Simulation summary

Formula, Symmetry, System, Functional, Remark, Result
tetragonal SrPbNb2O6, "I-42m, #121", -, MACE-MPA-0 (machine-learned potential), without LO-TO splitting, highest zone-center phonon frequency 596 cm⁻¹
tetragonal HfWO5, "I4mm, #107", -, PBEsol, -, mean electron effective mass 0.44 electron masses
orthorhombic MgSn2O3, "Cmc21, #36", -, MACE-MPA-0 (machine-learned potential), -, formation energy -1.82 eV per atom
orthorhombic lanthanum vanadite, "Pnma, #62", no spin, PBE, -, density of states within about 0.4 eV of the Fermi level 0.683 states/eV per atom
tetragonal Hg5S2Se3, "I-4m2, #119", -, PBE, -, bulk modulus 45 GPa
cubic K3TeF, "Pm-3m, #221", -, TASK, -, calculated smallest direct gap 5.182 eV
TiSTe, -, "two-dimensional crystal, +0.75% uniaxial strain in its plane, at right angles to a shortest lattice vector", PBEsol, -, work function 5.09 eV
orthorhombic BaSrZr2O6, "Amm2, #38", +4.5% shear strain between [010] and [001], optB86b-vdW, -, mean electron effective mass 0.66 electron masses
tetragonal Sc4CoP, "P4/mcc, #124", -, PBE, -, formation energy -0.59 eV per atom
orthorhombic In2Ga2P3As, "Pmm2, #25", -1% uniaxial strain along [100], PET-OMAD-S (machine-learned potential), -, volume 23.2 Å³ per atom
Zr2S3Se, -, sheet, PBEsol, -, mean distance to the nearest neighbour 2.564 Å; height between the outermost atoms 3.069 Å; lattice constant a 3.658 Å; lattice constant b 6.334 Å; mean distance from the Zr site to its 6 nearest neighbours 2.581 Å
cubic ZnInGe, "F-43m, #216", -, PET-OMAD-S (machine-learned potential), -, formation energy 0.18 eV per atom
orthorhombic VNCl, "Cmmm, #65", at 6 GPa, HSEsol, -, calculated band gap 0.00 eV
rhombohedral In3GaO6, "R-3, #148", R-3 order with 12% unlike pairs, r²SCAN+D3(BJ)-ATM, -, energy relative to the R3 order 9.511 meV/atom
Fe7Co, Immm, -0.5% biaxial strain in the (001) plane, PBEsol, -, "density of states within about 0.2 eV of the Fermi level 0.845 states/eV per atom; spin polarisation near the Fermi level 34.33 %; largest spin moment on one atom 2.500 μB; energy relative to the unstrained cell 0.705 meV/atom; mean in-plane stress, positive in tension -2.099 GPa"
B2 CuZr, -, -, LDA, -, density of states within about 0.2 eV of the Fermi level 1.415 states/eV per atom; mean Fermi velocity 2.849 10⁵ m/s
orthorhombic TiGe2O6, "C222, #21", -, SevenNet-0 (machine-learned potential), -, lowest optical phonon at the zone centre (negative if imaginary) -66.83 cm⁻¹
rhombohedral Eu2TeSe, "R-3m, #166", -, PBEsol, -, net magnetic moment 3.49 μB per atom
tetragonal Sn3PbSe2Te2, "I4/mmm, #139", -, PBE, -, calculated band gap 0.00 eV
As6SSe4Te4, -, two-dimensional crystal, r2SCAN, -, mean electron effective mass 0.13 electron masses
tetragonal Mg2FeVO6, "P4/mmm, #123", -, PET-OMat-S (machine-learned potential), -, volume 11.0 Å³ per atom
MgCdSSe, R3m, +1.5% uniaxial strain along [11-20], PBEsol, -, volume 25.5 Å³ per atom
hexagonal VNbC2, "P-6m2, #187", -2% biaxial strain in the (0001) plane, PET-OMat-S (machine-learned potential), -, "energy relative to the unstrained cell 9.643 meV/atom; mean in-plane stress, positive in tension -8.768 GPa"
trigonal lanthanum yttrium oxide, "P3m1, #156", -3.6% biaxial strain in the (0001) plane, LDA (VWN), -, calculated smallest direct gap 4.274 eV